Computed values

Formula & Symmetry & Theory & Result \\
\hline
B4 Rh3 Sc1 & P63/m & DFT-r2SCAN & Im ε_inter at ħω = 3 eV 25; Im ε_inter at ħω = 5 eV 9.4 \\
InGeS3 & C2/m & r2SCAN+rVV10 & hull distance 87 meV atom⁻¹; atomization energy per atom 3.67 eV/atom; crystallographic density D_x 4.16 g/cm3 \\
K2 Na2 Np1 O4 & C2/m & r2SCAN+U & net magnetic moment μ 0.33 Bohr magnetons per atom \\
C6H4N2O7 & P21 & r2SCAN+rVV10 & single-crystal elastic constant C44 15.0 GPa; single-crystal elastic constant C55 18.1 GPa; single-crystal elastic constant C66 14.0 GPa; single-crystal elastic constant C15 14.0 GPa; single-crystal elastic constant C25 -3.5 GPa; single-crystal elastic constant C35 9.9 GPa \\
CdBr2·2H2O & C2/m & r2SCAN+rVV10 & E(VB) − E(VB−1) 0.47 eV \\
In1 Nb1 Ti1 & P63/mmc & DFT-r2SCAN & L* (CIELAB colour) 80; redness (a*) -2; yellowness (b*) 5; C* value in CIELAB color space 5 \\
Ga3 Pt2 Y1 & C2/m & DFT-r2SCAN & density of states at the Fermi level 0.41 per eV per atom \\
C5H6BiCl4N & Cc & DFT-HSE06 & theoretical electronic band gap 4.02 eV \\